Calculated properties

CsKPb2Br6 [Amm2]
functional: PBEsol
mean distance from K to its 8 nearest neighbours: 3.795 Å